Within LDA, HfO2:Ca (Pca2₁, 3.12% cation-site substitution, 1.56% of O sites vacant for charge balance) (film orientation (001), biaxial strain -1%, alloy model: one Hf31CaO63 SQS, domain state: single, tensor axes: 1 = long axis, 3 = P direction from the fluorite reference) (remark: not checked against measurements) is found to have an elastic constant C11 of 442 GPa, an elastic constant C22 of 406 GPa, an elastic constant C33 of 413 GPa, an elastic constant C23 of 147 GPa, an elastic constant C13 of 148 GPa and an elastic constant C12 of 192 GPa.
Within scalar-relativistic r2SCAN, the isolated neutral Sb–Te diatomic system (positive sign corresponds to δ+ on Te, lowest electronic state obtained) is found to have a dipole moment function μ(R) at R = 2.4 Å of -0.75 D.
Within r2SCAN+rVV10, one H2S on free-standing 1L h-BN with a ring hexavacancy (6 edge atoms, one H each) is found to have a ZPE correction (permeation TS minus free-gas reference) of 0.096 eV.
Within r2SCAN+rVV10 with PBEsol's Born charges and ε∞, perovskite SrTiO3 with 1 Bi for Sr and 1 Li for Sr in 4 formula units (lowest arrangement found, stress-free, space group Pm, pseudocubic axes a ≤ b ≤ c, single domain at 0 K and fixed strain) (remark: this method missed its lab check; the cell is polar, so this may be a frozen ferroelectric's response; omits the quantum motion that keeps real SrTiO3 non-polar) is found to have a ΔD/(ε_0 ΔE) along b between E = ±1 MV/cm of 80.6, a P(1 MV/cm) − P(0) along b of 7.05 μC/cm² and an energy-storage density W at E = 1 MV/cm (E ∥ b) of 3.57 J/cm³.
the reaction Ta(N(CH3)2)5(g) + 2/3 Si3H8(g) → TaSi2(s) + 5 CH3NCH2(g) + 31/6 H2(g) was studied in r2SCAN+rVV10//rev-vdW-DF2 (remark: this method missed its lab check, putting depositions too far uphill), where its ΔE_el for the reaction equals 5.88 eV, its Gibbs free energy of reaction at 200 °C and 1 bar partial pressure of each gas equals -0.73 eV, its Gibbs free energy of reaction at 300 °C and 1 bar partial pressure of each gas equals -1.90 eV and its Gibbs free energy of reaction at 400 °C and 1 bar partial pressure of each gas equals -3.08 eV.
Within DD-r2SCAN, a complex of gallium on the zinc site and an oxygen interstitial (Ga_Zn–O_i) in ZnGaInO4 (P2/m, #10) (ordered cation arrangement, most stable geometry at each charge q) (remark: the pair may not be bound; not checked against measurements) is found to have a charge-state +1 relaxation volume, Fermi level pinned to the valence band edge of 12.4 Å³, a ΔV_rel (q = +1, E_F = E_C) of 16.1 Å³, a dΔE_f/dε for (001) in-plane biaxial strain (positive in tension), q = +1, ε_F = 0 at the VBM of -12 meV/% and a rate of change of formation energy with axial tensile strain, stress applied along [100] only, charge +1, electron chemical potential at the valence band maximum of 12 meV/%.
the aqueous conversion of [In(C3H4N2)2(H2O)4]³⁺ (octahedral, singlet, ligand bound by 2 ring N, protonated at ring N ×2) to [In(C3H4N2)2(H2O)5]³⁺ (pentagonal bipyramidal, singlet, ligand bound by 2 ring N, protonated at ring N ×2) (balanced by liquid water; ligand, in any protonation state: imidazole) was studied in PBE0-D3(BJ)/SMD//B3LYP-D4 with no outer waters (remark: not checked against measurements), where its standard free energy change ΔG° at 25 °C equals 14.5 kJ/mol.
a freestanding (10-10)-oriented α-Ga2O3 (corundum structure, R-3c) film 6 cation layers thick (Miller indices referred to a 5.0 × 5.0 × 13.4 Å cell, clean surface) was studied in r2SCAN+rVV10 (remark: not checked against measurements), where its ⟨q_Bader⟩ of cations in cation layer 1 (surface layer = 1, average of both faces) equals 1.85 e, its ⟨q_Bader⟩ of cations in cation layer 2 (surface layer = 1, average of both faces) equals 1.96 e and its ⟨q_Bader⟩ of cations in cation layer 3 (surface layer = 1, average of both faces) equals 1.96 e.
The reaction Si-C + H2 → Si-H + H-C of one molecule with one Si-C bond in amorphous SiOCN with 11 at.% H (Si40O40N18C10H14 model) (lowest among the bonds of this kind examined) was studied in r2SCAN+rVV10 (remark: barely checked against measurements; the glass is a bond-switching model; probably about 0.2 eV too low, to judge by coupled cluster on molecules), where its TS energy (relative to the isolated molecule and bare glass) equals 1.67 eV.
Within transition-state theory with Eckart tunneling on ωB97M-V//ωB97X-D3(BJ), the gas-phase reaction WF6 + SiF(OH)(OSiH3)2 → W(OSiF(OSiH3)2)F5 + HF (second reactant: a molecular model of a silanol beside a fluoride; surface modeled: silica) (remark: not checked against measurements) is found to have a log10 P_rxn (per collision, T = 100 °C, high-pressure limit) of -14.7, a log10 P_rxn (per collision, T = 200 °C, high-pressure limit) of -13.1, a log10 P_rxn (per collision, T = 300 °C, high-pressure limit) of -12.0 and a log10 P_rxn (per collision, T = 400 °C, high-pressure limit) of -11.2.
SiCl4* → SiCl3* + Cl* on the Si/Ti-terminated C54-TiSi2(131) surface (lattice parameters a < b < c) was studied in harmonic transition-state theory on RPBE//rev-vdW-DF2 (remark: the reactant is unbound in this method, so this means little), where its log10(k_f/s⁻¹) at 200 °C equals 11.2, its log10(k_f/s⁻¹) at 300 °C equals 11.6 and its log10(k_f/s⁻¹) at 400 °C equals 11.8.
Within r2SCAN+rVV10, monoclinic P21/c HfO2 doped with 12.5% Ti on the cation sites (film constrained in plane to the (001) net of the polar phase, biaxially strained by -2%, own lowest-energy orientation, alloy modeled by one Hf28Ti4O64 SQS) (remark: not checked against measurements) is found to have a pseudocubic short-axis length of 4.878 Å, a second-longest pseudocubic lattice parameter of 5.108 Å and a length of the longest pseudocubic cell edge of 5.296 Å.
Within r2SCAN ΔSCF on r2SCAN+rVV10 geometries, an In atom (in CH3In; bonded to C, and to 2 Ge of the surface) of reacted InMe3 (split into CH3In (on Ge) and 2 × CH3 (on Si)) on Si0.5Ge0.5(100)-(2×1), with one H on each dimer atom (coverage 0.82 per nm²) (remark: not checked against measurements; one random arrangement of the alloy; other products may be lower) is found to have an In 3d5/2 CLS w.r.t. In bound to 3 C in gaseous Me3In of -1.15 eV, an initial-state part of the In 3d5/2 shift (relative to In bonded to 3 C in gaseous InMe3) of 1.34 eV and a final-state (screening) part of the In 3d5/2 shift (relative to In bonded to 3 C in gaseous InMe3) of -2.49 eV.
Within PBEsol, In at the Σ17 (410)[001] symmetric tilt grain boundary in fcc Cu (one solute atom per 0.79 nm²) (remark: only its sign in r2SCAN was checked against measurements) is found to have a change in ideal work of separation per segregant atom, Rice-Wang thermodynamic model, segregant remaining at its as-fractured site (negative if embrittling) of -0.06 eV.
Hg on Ga's site in wurtzite GaN (P63mc) (charge -1, no free-carrier scattering, 1e20 defects/cm³, averaged over directions) was studied in PBEsol (partly with r2SCAN force constants) + T-matrix and Boltzmann transport (remark: the same calculation in r2SCAN missed its lab check on dopants that give free carriers; the defect's scattering is probably a little low; from a small supercell, whose images affect the defect strongly), where its phonon thermal conductivity at 300 K with defect-induced force-constant changes but no mass difference equals 130 W/m·K.
Within PBEsol, migration of the zinc interstitial in quartz (SiO2) (P3221, #154) (path: the lowest for long-range travel along one line, charge 0) (remark: a rival form or path lies close; not checked against measurements) is found to have an activation volume for migration (positive when the barrier increases with pressure) of 5.3 Å³, a biaxial strain sensitivity of the activation energy for migration, (001) plane, tension positive of -29 meV/%, a smallest signed change in migration barrier per unit tensile strain over all orientations, uniaxial stress along [100] of -23 meV/% and a highest change in migration barrier per unit tensile strain over all orientations, uniaxial stress along [100] of 3 meV/%.
Within r2SCAN ΔSCF on r2SCAN+rVV10 geometries, a C atom (bonded to 3 H and N; one of 5 alike) of intact adsorbed HfCp(NMe2)3 on clean m-HfO2(-111) (coverage = 0.76/nm2) (remark: not checked against measurements) is found to have a BE(C 1s) − BE(C 1s of C bound to 3 H and one N in gas-phase HfCp(NMe2)3) of -0.53 eV, an initial-state C 1s CLS (ref.: C bonded to 3 H and N in gas-phase HfCp(NMe2)3) of 0.74 eV and a relaxation contribution to the C 1s XPS chemical shift relative to carbon bonded to 3 H and one N in gas-phase tris(dimethylamido)cyclopentadienylhafnium of -1.27 eV.
near-interfacial V_O in an amorphous HfO2/InGaZn4O7 bilayer, both layers amorphous (site in the amorphous HfO2 film, 3.1 Å off interface 2, bonds to 3 hafnium and 1 zinc) was studied in TASK (remark: one site in one model; one charge is only metastable; a nearby site is lower; a lower state of another sort isn't counted; not converged with the cell's size; a lower structure may be missing; the same calculation in HSE06 missed its lab check), where its +2/+1 trap level above the valence band edge of amorphous InGaZn4O7 equals 3.70 eV and its +2/0 trap level above the valence band edge of amorphous InGaZn4O7 equals 3.35 eV.
gaseous CFCl2 (name: dichlorofluoromethyl radical) was studied in B2GP-PLYP-D3(BJ)//ωB97X-D3(BJ), where its first adiabatic ionization energy equals 8.18 eV and its EA (adiabatic) equals 1.96 eV.
Within transition-state theory on rev-vdW-DF2//r2SCAN+rVV10, the reaction C5H4N* + H2 → pyridine + H* at a full inhibitor layer of pyridine (bound by pyridine → C5H4N* + ½ H2; 4.5 per nm²) on bare TiN(100) slab (A = 1.78 nm², P = 10 Pa) (remark: r2SCAN+rVV10 missed its lab check on layers' densities and losses) is found to have a common logarithm of the net per-site reaction rate in s⁻¹ at 150 °C, competition from other reactions ignored of -3.5, a common logarithm of the net per-site reaction rate in s⁻¹ at 250 °C, competition from other reactions ignored of -2.3, a common logarithm of the net per-site reaction rate in s⁻¹ at 350 °C, competition from other reactions ignored of -1.6 and a common logarithm of the net per-site reaction rate in s⁻¹ at 450 °C, competition from other reactions ignored of -1.0.
A Si atom (bonded to 3 H and N; one of 2 alike) of intact adsorbed trisilylamine on pristine α-Al2O3(0001) (coverage = 0.73/nm2) was studied in r2SCAN on r2SCAN+rVV10 geometries (remark: at best metastable, as a reacted form is lower), where its initial-state Bader charge of Si (no core hole) equals 2.73 e, its Q_Bader of Si (final state, incl. core-hole charge) equals 2.01 e and its increase in the adsorbate's Bader electron population with the core hole (an overestimate of the charge transfer) equals 0.12.
An O atom (bonded to 2 In and 2 Zn; 2.60 Å from the defect) at an O vacancy (charge +2; the missing O was bonded to 1 In, 1 Ga and 2 Zn; nearest metals Zn at 2.1 Å, Zn at 2.1 Å, In at 2.4 Å, Ga at 2.6 Å and In at 3.0 Å) in In-Ga-Zn oxide (amorphous, 2:1:3 metal atomic ratio) was studied in r2SCAN (remark: such values missed their lab check; a learned potential made the glass), where its oxygen-17 quadrupolar coupling C_Q equals 1.45 MHz and its quadrupolar asymmetry parameter η_Q equals 0.22.
Within PBEsol, Ga-doped monoclinic Hf0.5Zr0.5O2 (P21/c) with Ga on 6.25% of cation sites and charge-compensating vacancies on 1.56% of O sites (film constrained in plane to the (001) net of the polar phase, biaxially strained by +2%, own lowest-energy orientation, alloy modeled by one Hf15Zr15Ga2O63 SQS) (remark: not checked against measurements) is found to have a pseudocubic short-axis length of 5.121 Å, a second-longest pseudocubic lattice parameter of 5.123 Å and a length of the longest pseudocubic cell edge of 5.340 Å.
the Ru monomer on Co(0001) with a quarter of the first-layer atoms replaced by Ag was studied in RPBE (remark: the same calculation in r2SCAN+rVV10 missed its lab check on metal adatoms; the added element's arrangement is assumed), where its E_ad, free-atom reference (negative for exothermic adsorption) equals -4.619 eV.
Within ωB97M-V/SMD//B3LYP-D4, the first transition state in the aqueous oxidation of the Si-Sn bond of SiF3-SnH3 (a cluster model of SiGeSn) by HO2⁻ (3 further explicit waters, etchant at 1 mol/L, multistep oxidation; at this point: Si-O forms and H transfer) is found to have a Si-Sn WBO (bond to leaving group) of 0.90, an IAO partial charge of the central Si of 1.57 e, an IAO partial charge of the leaving tin atom of 0.51 e and a Wiberg index of the developing Si···O bond of 0.07.
amorphous indium zinc oxide (5:1 In:Zn) with one O replaced by N (relative to half a molecule each of N2 and O2, electron chemical potential at the CBM, O site originally bonded to In at 2.06, 2.13 and 2.24 Å) was studied in HISS (remark: a learned potential made the glass; not checked against measurements, and a related check on crystals missed; one site in one model), where its formation energy of the defect in the -1 charge state equals 4.41 eV.
the near-interface indium dangling bond (backed by two phosphorus atoms and one oxygen atom) in a stack of Al2O3 on indium-terminated InP(001) (0.4 Å into the InP from interface 2, the lower cation-terminated (001) face of InP against Al2O3, total charge 0, reaction: In• + H2O → In-OH + H) was studied in RPBE (remark: one path at one site in one model; the released atom ends up bonded, not free; the products have a lower arrangement; not checked against measurements), where its activation energy for the reverse reaction, E_a,r equals 0.38 eV.
Within r2SCAN+rVV10 with HSE06 band edges, a titanium interstitial defect (Ti_i) in Te-I (remark: an unsure finite-size correction; a lower state may be missing; a charge may not be stable; this method missed its lab check on levels) is found to have an E_ZPL (electron capture, initial charge +2) of 0.33 eV, a Franck–Condon shift for electron capture at charge +2 of 0.06 eV and a PL band width W(300 K) for electron capture by the +2 state of 0.13 eV.
gaseous Si(CH2Ph)Cl3⁻ (doublet, anion of: (benzyl)trichlorosilane) was studied in ωB97X-D3(BJ), where its largest ∠Cl–Si–Cl equals 158 deg.
the reaction CH2N* → HCN* + H* on Al-terminated γ-TiAl(110) was studied in rev-vdW-DF2, where its d_TS(C-H), breaking bond equals 1.53 Å, its rigid-slab imaginary frequency at the first-order saddle point, given as a positive number equals 900 1/cm, its net QTAIM charge on the adsorbate in the transition state equals -2.32 e and its E_ZPE(TS) − E_ZPE(IS) equals -0.14 eV.
Within r2SCAN molecular dynamics, one impact of a neutral 8 eV He atom on bare W(100) surface (incident along the normal, on a line that passes 1.45 Å from W at the top and 1.35 Å from W 1.5 Å below the top, slab at 0 K) (remark: not checked against measurements; one trajectory, not a mean) is found to have a residual broken-bond count in the slab of 0.00.
Within transition-state theory on rev-vdW-DF2//r2SCAN+rVV10, the reaction Hf(OtBu)4 → Hf(OtBu)3* + OtBu* (Hf(OtBu)4 = tetrakis(tert-butoxo)hafnium) at a full inhibitor layer of 3-hexyne (bound by hexyne → C6H9* + ½ H2; 3.2 per nm²), less one molecule per cell, on bare Ru(0001) surface (A = 1.57 nm², P = 10 Pa) (remark: not checked against measurements; from a constrained structure, not a true saddle; the final products' energy is unknown; the inhibitors move aside, over an unknown barrier; with estimated vibrations) is found to have a common logarithm of the net per-site reaction rate in s⁻¹ at 150 °C, competition from other reactions ignored of -37.0, a common logarithm of the net per-site reaction rate in s⁻¹ at 250 °C, competition from other reactions ignored of -30.9 and a common logarithm of the net per-site reaction rate in s⁻¹ at 350 °C, competition from other reactions ignored of -26.8.